Relaxed structures from a DFT study of Pt(CH2)(CH3)(CO)2 adsorbed on Pt(111)

They can include metastable forms and reference structures, such as a clean host or a free molecule. Learned potentials proposed many of the starting structures, and made any amorphous part.

A slab (C4H5O2Pt77), relaxed in rev-vdW-DF2 with the first 38 atoms held:
88
Lattice="12.1874 0 0 -6.0937 10.5546 0 0 0 25" pbc="T T F"
Pt 0 0 6
Pt 4.811 0.555 6
Pt 9.622 1.111 6
Pt 2.245 1.667 6
Pt 7.056 2.222 6
Pt -0.321 2.777 6
Pt 4.49 3.333 6
Pt 9.301 3.889 6
Pt 1.924 4.444 6
Pt 6.735 5 6
Pt -0.641 5.555 6
Pt 4.169 6.111 6
Pt -3.207 6.666 6
Pt 1.604 7.222 6
Pt 6.414 7.777 6
Pt -0.962 8.333 6
Pt 3.849 8.888 6
Pt -3.528 9.444 6
Pt 1.283 9.999 6
Pt 3.207 0.37 8.283
Pt 8.018 0.926 8.283
Pt 0.641 1.481 8.283
Pt 5.452 2.037 8.283
Pt 10.263 2.592 8.283
Pt 2.886 3.148 8.283
Pt 7.697 3.703 8.283
Pt 0.321 4.259 8.283
Pt 5.132 4.814 8.283
Pt -2.245 5.37 8.283
Pt 2.566 5.925 8.283
Pt 7.377 6.481 8.283
Pt 0 7.036 8.283
Pt 4.811 7.592 8.283
Pt -2.566 8.147 8.283
Pt 2.245 8.703 8.283
Pt -5.132 9.258 8.283
Pt -0.321 9.814 8.283
Pt 4.49 10.369 8.283
Pt 1.608 0.19 10.532
Pt 6.419 0.728 10.531
Pt 3.845 1.851 10.53
Pt 8.666 2.409 10.525
Pt 6.091 3.515 10.53
Pt 8.332 5.182 10.53
Pt -4.172 7.953 10.527
Pt 5.454 9.079 10.527
Pt -1.917 9.612 10.523
Pt 2.894 10.18 10.529
Pt 11.242 1.333 10.571
Pt 1.268 2.978 10.591
Pt -1.257 4.085 10.613
Pt 3.513 4.632 10.561
Pt 0.949 5.735 10.604
Pt 5.741 6.289 10.563
Pt -1.587 6.818 10.582
Pt 3.204 7.391 10.563
Pt 0.656 8.49 10.553
Pt 4.82 0.551 12.828
Pt 9.592 1.107 12.818
Pt 2.269 1.652 12.823
Pt 7.058 2.218 12.825
Pt 4.546 3.29 12.824
Pt 9.263 3.88 12.807
Pt 6.735 5.003 12.834
Pt -3.24 6.685 12.82
Pt 6.427 7.787 12.832
Pt -0.964 8.373 12.826
Pt 3.882 8.942 12.824
Pt -3.512 9.443 12.823
Pt 1.283 10.011 12.828
Pt -6.068 10.527 12.819
Pt 1.993 4.417 12.883
Pt 1.616 7.293 12.922
Pt -0.354 2.693 13.029
Pt -0.702 5.591 13.045
Pt 4.249 6.143 12.983
C 2.603 5.965 14.172
C -0.747 5.615 15.004
C -0.542 2.625 15.071
Pt 0.682 4.169 15.288
H -1.575 2.807 15.398
O 2.422 5.863 15.377
H -0.117 1.702 15.493
O -1.313 6.182 15.867
C 0.905 4.024 17.336
H 1.641 3.229 17.531
H 1.286 4.992 17.685
H -0.048 3.785 17.821

A slab (C4H5O2Pt77), relaxed in rev-vdW-DF2 with the first 38 atoms held:
88
Lattice="12.1874 0 0 -6.0937 10.5546 0 0 0 25" pbc="T T F"
Pt 0 0 6
Pt 4.811 0.555 6
Pt 9.622 1.111 6
Pt 2.245 1.667 6
Pt 7.056 2.222 6
Pt -0.321 2.777 6
Pt 4.49 3.333 6
Pt 9.301 3.889 6
Pt 1.924 4.444 6
Pt 6.735 5 6
Pt -0.641 5.555 6
Pt 4.169 6.111 6
Pt -3.207 6.666 6
Pt 1.604 7.222 6
Pt 6.414 7.777 6
Pt -0.962 8.333 6
Pt 3.849 8.888 6
Pt -3.528 9.444 6
Pt 1.283 9.999 6
Pt 3.207 0.37 8.283
Pt 8.018 0.926 8.283
Pt 0.641 1.481 8.283
Pt 5.452 2.037 8.283
Pt 10.263 2.592 8.283
Pt 2.886 3.148 8.283
Pt 7.697 3.703 8.283
Pt 0.321 4.259 8.283
Pt 5.132 4.814 8.283
Pt -2.245 5.37 8.283
Pt 2.566 5.925 8.283
Pt 7.377 6.481 8.283
Pt 0 7.036 8.283
Pt 4.811 7.592 8.283
Pt -2.566 8.147 8.283
Pt 2.245 8.703 8.283
Pt -5.132 9.258 8.283
Pt -0.321 9.814 8.283
Pt 4.49 10.369 8.283
Pt 1.612 0.172 10.528
Pt 11.223 1.289 10.524
Pt 3.858 1.825 10.543
Pt 1.288 2.954 10.527
Pt -1.283 4.073 10.527
Pt 3.528 4.621 10.526
Pt 8.342 5.18 10.531
Pt 5.77 6.287 10.527
Pt -4.163 7.957 10.536
Pt 5.443 9.062 10.532
Pt 2.873 10.176 10.545
Pt 6.416 0.729 10.559
Pt 8.641 2.397 10.56
Pt 6.099 3.495 10.556
Pt 0.971 5.755 10.57
Pt -1.585 6.872 10.585
Pt 3.179 7.406 10.568
Pt 0.64 8.499 10.63
Pt -1.891 9.608 10.599
Pt 9.678 1.115 12.821
Pt 2.239 1.654 12.831
Pt -0.316 2.757 12.827
Pt 4.461 3.367 12.818
Pt 9.3 3.879 12.831
Pt 1.914 4.395 12.822
Pt 6.726 5.005 12.829
Pt -0.649 5.493 12.817
Pt 4.197 6.104 12.816
Pt -3.235 6.634 12.82
Pt 6.416 7.775 12.826
Pt 3.873 8.882 12.832
Pt -3.561 9.447 12.825
Pt -6.089 10.546 12.826
Pt 4.771 0.577 12.917
Pt 1.329 10.011 12.868
Pt 7.07 2.28 12.975
Pt 1.644 7.129 13.037
Pt -1.026 8.273 13.062
C 6.41 0.77 14.172
C -1.049 8.254 15.022
C 1.63 6.943 15.081
Pt 0.916 8.778 15.306
O 6.413 0.571 15.378
H 0.96 6.14 15.416
H 2.647 6.847 15.489
O -1.821 8.047 15.887
C 1.108 8.868 17.359
H 2.168 9.06 17.585
H 0.485 9.704 17.7
H 0.786 7.93 17.825

A slab (C4H5O2Pt77), relaxed in rev-vdW-DF2 with the first 38 atoms held:
88
Lattice="12.1874 0 0 -6.0937 10.5546 0 0 0 25" pbc="T T F"
Pt 0 0 6
Pt 4.811 0.555 6
Pt 9.622 1.111 6
Pt 2.245 1.667 6
Pt 7.056 2.222 6
Pt -0.321 2.777 6
Pt 4.49 3.333 6
Pt 9.301 3.889 6
Pt 1.924 4.444 6
Pt 6.735 5 6
Pt -0.641 5.555 6
Pt 4.169 6.111 6
Pt -3.207 6.666 6
Pt 1.604 7.222 6
Pt 6.414 7.777 6
Pt -0.962 8.333 6
Pt 3.849 8.888 6
Pt -3.528 9.444 6
Pt 1.283 9.999 6
Pt 3.207 0.37 8.283
Pt 8.018 0.926 8.283
Pt 0.641 1.481 8.283
Pt 5.452 2.037 8.283
Pt 10.263 2.592 8.283
Pt 2.886 3.148 8.283
Pt 7.697 3.703 8.283
Pt 0.321 4.259 8.283
Pt 5.132 4.814 8.283
Pt -2.245 5.37 8.283
Pt 2.566 5.925 8.283
Pt 7.377 6.481 8.283
Pt 0 7.036 8.283
Pt 4.811 7.592 8.283
Pt -2.566 8.147 8.283
Pt 2.245 8.703 8.283
Pt -5.132 9.258 8.283
Pt -0.321 9.814 8.283
Pt 4.49 10.369 8.283
Pt 1.607 0.165 10.53
Pt 6.412 0.748 10.526
Pt 11.226 1.297 10.532
Pt 3.846 1.852 10.531
Pt 8.669 2.422 10.533
Pt 1.286 2.949 10.51
Pt 6.095 3.527 10.534
Pt 8.339 5.189 10.535
Pt -4.163 7.939 10.535
Pt 5.456 9.065 10.527
Pt -1.919 9.614 10.523
Pt 2.891 10.186 10.53
Pt -1.251 4.102 10.583
Pt 3.542 4.651 10.555
Pt 0.972 5.762 10.611
Pt 5.736 6.296 10.6
Pt -1.571 6.822 10.602
Pt 3.208 7.386 10.598
Pt 0.658 8.518 10.554
Pt 1.931 4.293 12.741
Pt 4.809 0.565 12.829
Pt 9.624 1.144 12.829
Pt 2.246 1.608 12.828
Pt 7.057 2.258 12.829
Pt -0.328 2.728 12.83
Pt 4.516 3.298 12.82
Pt 9.31 3.898 12.829
Pt 6.764 5.005 12.837
Pt -3.209 6.67 12.845
Pt 6.425 7.792 12.839
Pt -1.004 8.386 12.828
Pt 3.886 8.94 12.803
Pt -3.525 9.434 12.831
Pt 1.279 10.106 12.819
Pt -6.083 10.541 12.831
Pt 1.57 7.408 12.931
Pt -0.617 5.549 13.087
Pt 4.172 6.095 13.075
C 1.585 7.655 14.949
C -0.311 5.396 15.048
Pt 1.846 5.647 15.009
C 3.998 5.897 15.038
H 2.455 8.196 15.343
H 0.624 7.964 15.38
O -1.016 5.243 15.973
O 4.729 5.919 15.955
H 2.063 3.853 16.844
C 1.931 4.943 16.96
H 0.992 5.148 17.485
H 2.794 5.366 17.486

A slab (C4H5O2Pt77), relaxed in rev-vdW-DF2 with the first 38 atoms held:
88
Lattice="12.1874 0 0 -6.0937 10.5546 0 0 0 25" pbc="T T F"
Pt 0 0 6
Pt 4.811 0.555 6
Pt 9.622 1.111 6
Pt 2.245 1.667 6
Pt 7.056 2.222 6
Pt -0.321 2.777 6
Pt 4.49 3.333 6
Pt 9.301 3.889 6
Pt 1.924 4.444 6
Pt 6.735 5 6
Pt -0.641 5.555 6
Pt 4.169 6.111 6
Pt -3.207 6.666 6
Pt 1.604 7.222 6
Pt 6.414 7.777 6
Pt -0.962 8.333 6
Pt 3.849 8.888 6
Pt -3.528 9.444 6
Pt 1.283 9.999 6
Pt 3.207 0.37 8.283
Pt 8.018 0.926 8.283
Pt 0.641 1.481 8.283
Pt 5.452 2.037 8.283
Pt 10.263 2.592 8.283
Pt 2.886 3.148 8.283
Pt 7.697 3.703 8.283
Pt 0.321 4.259 8.283
Pt 5.132 4.814 8.283
Pt -2.245 5.37 8.283
Pt 2.566 5.925 8.283
Pt 7.377 6.481 8.283
Pt 0 7.036 8.283
Pt 4.811 7.592 8.283
Pt -2.566 8.147 8.283
Pt 2.245 8.703 8.283
Pt -5.132 9.258 8.283
Pt -0.321 9.814 8.283
Pt 4.49 10.369 8.283
Pt 1.603 0.18 10.532
Pt 6.439 0.745 10.532
Pt 11.218 1.294 10.529
Pt 3.864 1.85 10.529
Pt 8.658 2.401 10.537
Pt 1.274 2.954 10.531
Pt -1.305 4.076 10.534
Pt 3.523 4.616 10.512
Pt 0.961 5.737 10.529
Pt -1.607 6.85 10.525
Pt 0.655 8.519 10.534
Pt -1.907 9.632 10.526
Pt 6.104 3.552 10.586
Pt 8.298 5.189 10.602
Pt 5.787 6.312 10.608
Pt 3.219 7.424 10.554
Pt -4.177 7.972 10.552
Pt 5.441 9.056 10.597
Pt 2.922 10.154 10.603
Pt 4.069 6.007 12.74
Pt 0.009 0.064 12.804
Pt 4.843 0.577 12.83
Pt 9.621 1.137 12.844
Pt 2.255 1.674 12.823
Pt 7.074 2.218 12.836
Pt -0.326 2.786 12.831
Pt 4.476 3.291 12.835
Pt 9.306 3.895 12.842
Pt 1.882 4.417 12.826
Pt -0.643 5.546 12.828
Pt -3.131 6.674 12.822
Pt 1.57 7.209 12.82
Pt -0.926 8.344 12.83
Pt -3.433 9.495 12.815
Pt 1.283 10.006 12.839
Pt 6.575 7.879 12.931
Pt 6.725 5.008 13.092
Pt 3.845 8.877 13.078
C 6.752 8.052 14.95
Pt 5.109 6.869 15.011
C 3.825 8.615 15.04
C 6.401 5.12 15.05
H 6.554 9.056 15.346
H 7.635 7.561 15.377
O 6.767 4.501 15.978
O 3.345 9.164 15.958
H 3.662 5.78 16.84
C 4.535 6.447 16.96
H 5.333 5.917 17.491
H 4.234 7.361 17.482

A slab (C4H5O2Pt77), relaxed in rev-vdW-DF2 with the first 38 atoms held:
88
Lattice="12.1874 0 0 -6.0937 10.5546 0 0 0 25" pbc="T T F"
Pt 0 0 6
Pt 4.811 0.555 6
Pt 9.622 1.111 6
Pt 2.245 1.667 6
Pt 7.056 2.222 6
Pt -0.321 2.777 6
Pt 4.49 3.333 6
Pt 9.301 3.889 6
Pt 1.924 4.444 6
Pt 6.735 5 6
Pt -0.641 5.555 6
Pt 4.169 6.111 6
Pt -3.207 6.666 6
Pt 1.604 7.222 6
Pt 6.414 7.777 6
Pt -0.962 8.333 6
Pt 3.849 8.888 6
Pt -3.528 9.444 6
Pt 1.283 9.999 6
Pt 3.207 0.37 8.283
Pt 8.018 0.926 8.283
Pt 0.641 1.481 8.283
Pt 5.452 2.037 8.283
Pt 10.263 2.592 8.283
Pt 2.886 3.148 8.283
Pt 7.697 3.703 8.283
Pt 0.321 4.259 8.283
Pt 5.132 4.814 8.283
Pt -2.245 5.37 8.283
Pt 2.566 5.925 8.283
Pt 7.377 6.481 8.283
Pt 0 7.036 8.283
Pt 4.811 7.592 8.283
Pt -2.566 8.147 8.283
Pt 2.245 8.703 8.283
Pt -5.132 9.258 8.283
Pt -0.321 9.814 8.283
Pt 4.49 10.369 8.283
Pt 6.4 0.734 10.526
Pt 8.662 2.4 10.527
Pt 6.088 3.519 10.525
Pt 3.533 4.632 10.529
Pt 8.354 5.179 10.527
Pt 0.966 5.736 10.533
Pt -1.598 6.837 10.529
Pt 3.22 7.413 10.535
Pt 0.638 8.518 10.524
Pt 2.897 10.18 10.532
Pt 1.615 0.169 10.605
Pt 11.243 1.281 10.559
Pt 3.823 1.846 10.553
Pt 1.28 2.945 10.562
Pt -1.26 4.038 10.565
Pt 5.801 6.325 10.565
Pt -4.166 7.98 10.615
Pt 5.485 9.066 10.591
Pt -1.955 9.618 10.583
Pt 4.842 0.576 12.825
Pt 9.564 1.122 12.823
Pt 7.057 2.224 12.82
Pt 4.508 3.341 12.83
Pt 9.306 3.876 12.834
Pt 1.947 4.503 12.821
Pt 6.75 4.964 12.814
Pt -0.626 5.566 12.838
Pt 4.163 6.101 12.817
Pt -3.173 6.62 12.812
Pt 1.618 7.238 12.825
Pt -0.916 8.318 12.82
Pt 3.84 8.899 12.828
Pt 1.279 9.998 12.824
Pt 12.133 0.029 12.882
Pt 2.296 1.722 12.926
Pt -0.339 2.856 12.981
Pt 6.395 7.686 13.026
Pt -3.453 9.415 13.044
C 0.649 1.531 14.174
C -3.401 9.402 15.003
C 6.471 7.503 15.068
Pt -5.434 9.452 15.288
O 0.698 1.328 15.38
H 7.311 6.875 15.396
H 5.507 7.178 15.487
O -2.601 9.38 15.866
C 6.496 9.514 17.335
H 5.412 9.513 17.53
H -5.241 10.45 17.687
H 6.968 8.651 17.818
